DFT results

compound & system & theory & remark & result \\
\hline
bare α-quartz SiO2(0001), closed by siloxane bridges & reaction SiMe3(NMe2) → SiMe3* + NMe2* (dissociative adsorption), cell cross-section 1.44 nm² parallel to the surface & ωB97M-V//r2SCAN+rVV10 & r2SCAN+rVV10 missed its lab check on barriers; another bond may react more easily; may be largely strain & reverse barrier 0.07 eV \\
regular Al–O bond, near-interface, Al2SiO5 on GaN(0001) & 1.1 Å into the amorphous Al2SiO5 from interface 2, the N face, (000-1), of GaN against Al2SiO5, total charge 0, reaction: Al-O + H2 → Al-H + H-O & RPBE & one path at one site in one model; the bonds that change differ from those named; the products have a lower arrangement; not checked against measurements & reverse barrier 0.70 eV; reaction energy (final less initial state) 0.44 eV \\
As dangling-bond centre with one As, one Ga and one In neighbour near the interface of Al2O3 and As-terminated In0.5Ga0.5As(001) & 1.4 Å into the In0.5Ga0.5As from interface 2, the lower As-terminated (001) face of In0.5Ga0.5As against Al2O3, total charge 0, reaction: As-H + H2O → As-OH + H2 & RPBE & one path at one site in one model; an end point may not be fully relaxed; may include a change elsewhere in the stack; more than one step, with one saddle converged; not checked against measurements & reverse barrier 0.48 eV \\
C₃≡Si• defect near the nitrided SiO2/4H-SiC interface on the (0001) and (000-1) faces & 0.7 Å into the 4H-SiC from interface 1, the Si face, (0001), of 4H-SiC against nitrided SiO2, total charge +1, reaction: Si-H → bare Si + H on a nearby anion & HISS & one path at one site in one model; the same calculation in HSE06 missed its lab check & reverse barrier 1.17 eV \\
nitrogen dangling bond backed by two silicon atoms in the vicinity of the interface between a nitrided SiO2 film and (110)-oriented silicon & 0.3 Å into the amorphous SiO2 from interface 2, total charge 0, reaction: N-H → bare N + H on a nearby anion & DFT-r2SCAN & one path at one site in one model; the end is hardly a minimum; not checked against measurements & reverse barrier 0.03 eV; reaction energy (final less initial state) 2.26 eV \\
O vacancy close to the GaN(1-100)/SiO2 interface & 0.7 Å into the amorphous SiO2 from interface 1, total charge 0, reaction: the O vacancy + H2 → 2 H on its cations & r2SCAN+rVV10 & one path at one site in one model; an end point may not be fully relaxed; more than one step, with one saddle converged; the path dips below its end; the end differs between HSE06 and r2SCAN; not checked against measurements & reverse barrier 0.69 eV \\
Ta(110) with 0.8 Br/nm² on the terrace & etch step *Ta + *Br → TaBr(g) (the Ta is an adatom, and takes Br from the terrace), simulation cell with a 1.23 nm² cross-section parallel to the surface & RPBE//r2SCAN+rVV10 & not checked against measurements; a higher saddle may lie on the way; its electronic state is in doubt; the product is barely a minimum & reverse barrier (from the adsorbed products) 0.01 eV \\
amorphous Ta2O5 with a surface OH concentration of 4.7 per nm² & reaction O-Zr(C5H5)(NMe2)2* + H2O → O-Zr(C5H5)(NMe2)(OH)* + HNMe2 (co-reactant's ligand exchange; following O-H* + ZrCp(NMe2)3 → O-Zr(C5H5)(NMe2)2* + HNMe2; the grafted Zr is bonded to one O of the surface; one surface proton has also moved), cell cross-section 1.27 nm² parallel to the surface & RPBE//r2SCAN+rVV10 & r2SCAN+rVV10 missed its lab check on barriers; a barrierless path may exist; a lower path may exist; one patch of a glass that a learned potential made; other bonds change too; the starting surface has a lower form & reverse barrier (from the adsorbed products) 1.37 eV; overall barrier (largest rise from any state to a later one, desorption included) 1.09 eV \\
an N vacancy near the interface of HfO2 on GaN(0001) & 1.5 Å into the GaN from interface 1, the Ga face, (0001), of GaN against HfO2, total charge +1, reaction: the N vacancy + H2 → 2 H on its cations & DFT-HSE06 & one path at one site in one model; a doubtful saddle; may include a change elsewhere in the stack; no saddle lies above both ends; more than one step, with one saddle converged; the path dips below its end; not checked against measurements & reverse barrier 1.94 eV \\
bare monoclinic HfO2(-111) & etch step *OH + *OH → *O + H2O(g) (H2O forming from OH and a neighbouring OH; once the site has reacted with 2 HF), 1.31 nm² cell & ωB97M-V//r2SCAN+rVV10 & not checked against measurements; a higher saddle may lie on the way; the initial surface may have a lower form; the reference surface relaxed to a lower form; the saddle covers only a later part of the step; the saddle covers only part of the step & reverse barrier (from the adsorbed products) 0.65 eV \\
single-layer WS2 sheet & etch step O3(g) → O (on 1 S) + O2 (near the surface, with no covalent bond to it) (O3 breaking its O-O bond), simulation cell with a 1.39 nm² cross-section parallel to the surface & r2SCAN+rVV10 & not checked against measurements; a spin crossing wasn't calculated; its electronic state is in doubt & reverse barrier 2.75 eV \\
hydroxylated (111) surface of bixbyite-type Y2O3, bearing 3.1 bridging OH groups per square nanometre & reaction OH* + MeSO3H → O3SMe* + H2O (surface group's replacement), cell cross-section 1.94 nm² parallel to the surface & ωB97M-V//r2SCAN+rVV10 & not checked against measurements; a barrierless path may exist; a higher saddle may lie on the way; a lower path may exist; the product isn't quite the equation's; the saddle covers only a later part of the step; the saddle covers only part of the step; the saddle may be that of another motion & reverse barrier (from the adsorbed products) 0.82 eV \\
SiO2/Si0.5Ge0.5(001) interface with the Si0.5Ge0.5 strained to Si & Si dangling bond (backed by two Si and one Ge, a centre of the Pb family) near the interface, 0.9 Å into the Si0.5Ge0.5 from interface 1, total charge 0, reaction: Si• + HF → Si-F + H & LC-ωPBE & one path at one site in one model; the released atom ends up bonded, not free; an end point may not be fully relaxed; more than one step, with one saddle converged; the path dips below its end; not checked against measurements & reverse barrier 1.38 eV \\
bare InAs(111)B surface in its (2×2) phase & reaction PH3(g) → PH2* + H* (dissociative adsorption) at two atoms of one trimer (bare As and bare As), cell cross-section 1.92 nm² parallel to the surface & rev-vdW-DF2//r2SCAN+rVV10 & r2SCAN+rVV10 missed its lab check on barriers; other bonds change too & reverse barrier 0.52 eV \\
O-Hf3 dangling bond near the amorphous-HfO2/monolayer-WS2 heterointerface & 1.8 Å into the amorphous HfO2 from interface 1, total charge 0, reaction: O-H + H′2 → O-H′ + HH′ & RPBE & one path at one site in one model; an end point may not be fully relaxed; more than one step, with one saddle converged; the path dips below its end; not checked against measurements & reverse barrier 1.08 eV \\
near-interface Si dangling bond with three Si back-bonds at Al2O3/Si(001) & 0.5 Å into the Si from interface 2, the lower (001) face of Si against Al2O3, total charge 0, reaction: Si• + NH3 → Si-NH2 + H & RPBE & one path at one site in one model; the bonds that change differ from those named; the end is hardly a minimum; the products have a lower arrangement; no saddle lies above both ends; not checked against measurements & reverse barrier 0.00 eV \\